* diamond cubic Si (space group Fd-3m), Ga on Si's site next to interstitial Fe, in its lowest form at each charge: HSE06 lowest principal elastic dipole moment at charge +1 and E_F = E_v (positive sign: defect expands the lattice) 5.2 eV, middle eigenvalue of the elastic dipole tensor, charge state +1, E_F at the valence band maximum (positive for lattice expansion) 5.9 eV, highest principal component of the elastic dipole tensor, P_max (charge state +1, Fermi level at the valence band maximum, positive for expansion of the host) 7.4 eV